Relaxed structures from a DFT study of TaC (Fm-3m); in shear on (001) along [110]

They can include metastable forms, forms that only their symmetry keeps from distorting, and reference structures, such as a clean host or a free molecule. Many lattices were held, and may come from another functional.

The crystal (TaC), relaxed in r2SCAN with its shear strain held at 1.4% and its other strains free:
{"group": "C2/m", "cell": {"a": 5.428, "b": 3.155, "c": 3.155, "beta": 124.72}, "sites": [["C", "2d", 0, 0.5, 0.5], ["Ta", "2a", 0, 0, 0]]}

The crystal (TaC), relaxed in r2SCAN with its shear strain held at 3.5% and its other strains free:
{"group": "C2/m", "cell": {"a": 5.376, "b": 3.156, "c": 3.154, "beta": 123.89}, "sites": [["C", "2d", 0, 0.5, 0.5], ["Ta", "2a", 0, 0, 0]]}

The crystal (TaC), relaxed in r2SCAN with its shear strain held at 7% and its other strains free:
{"group": "C2/m", "cell": {"a": 5.291, "b": 3.159, "c": 3.15, "beta": 122.43}, "sites": [["C", "2d", 0, 0.5, 0.5], ["Ta", "2a", 0, 0, 0]]}

The crystal (TaC), relaxed in r2SCAN with its shear strain held at 10.5% and its other strains free:
{"group": "C2/m", "cell": {"a": 5.213, "b": 3.162, "c": 3.142, "beta": 120.86}, "sites": [["C", "2d", 0, 0.5, 0.5], ["Ta", "2a", 0, 0, 0]]}

The crystal (TaC), relaxed in r2SCAN with its shear strain held at 14% and its other strains free:
{"group": "C2/m", "cell": {"a": 5.142, "b": 3.166, "c": 3.132, "beta": 119.18}, "sites": [["C", "2d", 0, 0.5, 0.5], ["Ta", "2a", 0, 0, 0]]}

The crystal (TaC), relaxed in r2SCAN with its shear strain held at 17.5% and its other strains free:
{"group": "C2/m", "cell": {"a": 5.079, "b": 3.171, "c": 3.12, "beta": 117.42}, "sites": [["C", "2d", 0, 0.5, 0.5], ["Ta", "2a", 0, 0, 0]]}

The crystal (TaC), relaxed in r2SCAN with its shear strain held at 21% and its other strains free:
{"group": "C2/m", "cell": {"a": 5.032, "b": 3.172, "c": 3.106, "beta": 115.53}, "sites": [["C", "2d", 0, 0.5, 0.5], ["Ta", "2a", 0, 0, 0]]}

The crystal (TaC), relaxed in r2SCAN with its shear strain held at 28% and its other strains free:
{"group": "C2/m", "cell": {"a": 5.0, "b": 3.162, "c": 3.075, "beta": 111.42}, "sites": [["C", "2d", 0, 0.5, 0.5], ["Ta", "2a", 0, 0, 0]]}

The crystal (TaC), relaxed in r2SCAN with its shear strain held at 31.5% and its other strains free:
{"group": "C2/m", "cell": {"a": 5.019, "b": 3.151, "c": 3.064, "beta": 109.29}, "sites": [["C", "2d", 0, 0.5, 0.5], ["Ta", "2a", 0, 0, 0]]}

The crystal (TaC), relaxed in r2SCAN with its shear strain held at 24.5% and its other strains free:
{"group": "C2/m", "cell": {"a": 5.005, "b": 3.169, "c": 3.09, "beta": 113.52}, "sites": [["C", "2d", 0, 0.5, 0.5], ["Ta", "2a", 0, 0, 0]]}

The crystal (TaC), relaxed in r2SCAN with its shear strain held at 25.69% and its other strains free:
{"group": "C2/m", "cell": {"a": 5.001, "b": 3.167, "c": 3.085, "beta": 112.81}, "sites": [["C", "2d", 0, 0.5, 0.5], ["Ta", "2a", 0, 0, 0]]}

The crystal (TaC), relaxed in PBEsol with its shear strain held at 1.4% and its other strains free:
{"group": "C2/m", "cell": {"a": 5.403, "b": 3.141, "c": 3.14, "beta": 124.72}, "sites": [["C", "2d", 0, 0.5, 0.5], ["Ta", "2a", 0, 0, 0]]}

The crystal (TaC), relaxed in PBEsol with its shear strain held at 3.5% and its other strains free:
{"group": "C2/m", "cell": {"a": 5.351, "b": 3.142, "c": 3.139, "beta": 123.89}, "sites": [["C", "2d", 0, 0.5, 0.5], ["Ta", "2a", 0, 0, 0]]}

The crystal (TaC), relaxed in PBEsol with its shear strain held at 7% and its other strains free:
{"group": "C2/m", "cell": {"a": 5.266, "b": 3.145, "c": 3.135, "beta": 122.43}, "sites": [["C", "2d", 0, 0.5, 0.5], ["Ta", "2a", 0, 0, 0]]}

The crystal (TaC), relaxed in PBEsol with its shear strain held at 10.5% and its other strains free:
{"group": "C2/m", "cell": {"a": 5.187, "b": 3.149, "c": 3.128, "beta": 120.87}, "sites": [["C", "2d", 0, 0.5, 0.5], ["Ta", "2a", 0, 0, 0]]}

The crystal (TaC), relaxed in PBEsol with its shear strain held at 14% and its other strains free:
{"group": "C2/m", "cell": {"a": 5.115, "b": 3.154, "c": 3.118, "beta": 119.22}, "sites": [["C", "2d", 0, 0.5, 0.5], ["Ta", "2a", 0, 0, 0]]}

The crystal (TaC), relaxed in PBEsol with its shear strain held at 17.5% and its other strains free:
{"group": "C2/m", "cell": {"a": 5.048, "b": 3.161, "c": 3.106, "beta": 117.48}, "sites": [["C", "2d", 0, 0.5, 0.5], ["Ta", "2a", 0, 0, 0]]}

The crystal (TaC), relaxed in PBEsol with its shear strain held at 21% and its other strains free:
{"group": "C2/m", "cell": {"a": 4.994, "b": 3.165, "c": 3.093, "beta": 115.63}, "sites": [["C", "2d", 0, 0.5, 0.5], ["Ta", "2a", 0, 0, 0]]}

The crystal (TaC), relaxed in PBEsol with its shear strain held at 24.5% and its other strains free:
{"group": "C2/m", "cell": {"a": 4.955, "b": 3.167, "c": 3.078, "beta": 113.68}, "sites": [["C", "2d", 0, 0.5, 0.5], ["Ta", "2a", 0, 0, 0]]}

The crystal (TaC), relaxed in PBEsol with its shear strain held at 28% and its other strains free:
{"group": "C2/m", "cell": {"a": 4.932, "b": 3.166, "c": 3.062, "beta": 111.63}, "sites": [["C", "2d", 0, 0.5, 0.5], ["Ta", "2a", 0, 0, 0]]}

The crystal (TaC), relaxed in PBEsol with its shear strain held at 31.5% and its other strains free:
{"group": "C2/m", "cell": {"a": 4.929, "b": 3.164, "c": 3.046, "beta": 109.53}, "sites": [["C", "2d", 0, 0.5, 0.5], ["Ta", "2a", 0, 0, 0]]}

The crystal (TaC), relaxed in PBEsol with its shear strain held at 29.75% and its other strains free:
{"group": "C2/m", "cell": {"a": 4.929, "b": 3.166, "c": 3.055, "beta": 110.59}, "sites": [["C", "2d", 0, 0.5, 0.5], ["Ta", "2a", 0, 0, 0]]}

The crystal (TaC), relaxed in PBEsol with its shear strain held at 26.65% and its other strains free:
{"group": "C2/m", "cell": {"a": 4.94, "b": 3.167, "c": 3.069, "beta": 112.43}, "sites": [["C", "2d", 0, 0.5, 0.5], ["Ta", "2a", 0, 0, 0]]}

The crystal (TaC), relaxed in RPBE with its shear strain held at 1.4% and its other strains free:
{"group": "C2/m", "cell": {"a": 5.47, "b": 3.179, "c": 3.179, "beta": 124.72}, "sites": [["C", "2d", 0, 0.5, 0.5], ["Ta", "2a", 0, 0, 0]]}

The crystal (TaC), relaxed in RPBE with its shear strain held at 3.5% and its other strains free:
{"group": "C2/m", "cell": {"a": 5.417, "b": 3.18, "c": 3.178, "beta": 123.89}, "sites": [["C", "2d", 0, 0.5, 0.5], ["Ta", "2a", 0, 0, 0]]}

The crystal (TaC), relaxed in RPBE with its shear strain held at 7% and its other strains free:
{"group": "C2/m", "cell": {"a": 5.332, "b": 3.183, "c": 3.174, "beta": 122.43}, "sites": [["C", "2d", 0, 0.5, 0.5], ["Ta", "2a", 0, 0, 0]]}

The crystal (TaC), relaxed in RPBE with its shear strain held at 10.5% and its other strains free:
{"group": "C2/m", "cell": {"a": 5.253, "b": 3.187, "c": 3.167, "beta": 120.86}, "sites": [["C", "2d", 0, 0.5, 0.5], ["Ta", "2a", 0, 0, 0]]}

The crystal (TaC), relaxed in RPBE with its shear strain held at 14% and its other strains free:
{"group": "C2/m", "cell": {"a": 5.182, "b": 3.191, "c": 3.156, "beta": 119.19}, "sites": [["C", "2d", 0, 0.5, 0.5], ["Ta", "2a", 0, 0, 0]]}

The crystal (TaC), relaxed in RPBE with its shear strain held at 17.5% and its other strains free:
{"group": "C2/m", "cell": {"a": 5.118, "b": 3.196, "c": 3.144, "beta": 117.43}, "sites": [["C", "2d", 0, 0.5, 0.5], ["Ta", "2a", 0, 0, 0]]}

The crystal (TaC), relaxed in RPBE with its shear strain held at 21% and its other strains free:
{"group": "C2/m", "cell": {"a": 5.071, "b": 3.198, "c": 3.13, "beta": 115.54}, "sites": [["C", "2d", 0, 0.5, 0.5], ["Ta", "2a", 0, 0, 0]]}

The crystal (TaC), relaxed in RPBE with its shear strain held at 24.5% and its other strains free:
{"group": "C2/m", "cell": {"a": 5.042, "b": 3.196, "c": 3.115, "beta": 113.54}, "sites": [["C", "2d", 0, 0.5, 0.5], ["Ta", "2a", 0, 0, 0]]}

The crystal (TaC), relaxed in RPBE with its shear strain held at 28% and its other strains free:
{"group": "C2/m", "cell": {"a": 5.037, "b": 3.19, "c": 3.1, "beta": 111.44}, "sites": [["C", "2d", 0, 0.5, 0.5], ["Ta", "2a", 0, 0, 0]]}

The crystal (TaC), relaxed in RPBE with its shear strain held at 31.5% and its other strains free:
{"group": "C2/m", "cell": {"a": 5.058, "b": 3.179, "c": 3.087, "beta": 109.29}, "sites": [["C", "2d", 0, 0.5, 0.5], ["Ta", "2a", 0, 0, 0]]}

The crystal (TaC), relaxed in RPBE with its shear strain held at 25.69% and its other strains free:
{"group": "C2/m", "cell": {"a": 5.039, "b": 3.194, "c": 3.11, "beta": 112.82}, "sites": [["C", "2d", 0, 0.5, 0.5], ["Ta", "2a", 0, 0, 0]]}
